Computed values

formula & symmetry & theory & remark & largest atomic magnetic moment [Bohr magnetons] & volume magnetization μ$_{0M}$ [T] & energy by which FM order is favored over the best competing order [meV per magnetic atom] \\
\hline
Li$_5$Ni$_3$Ti$_2$O$_{10}$ & P$\bar{1}$ & r²SCAN+U & the magnetic order is undecided & 1.63 & 0.33 & 0.0 \\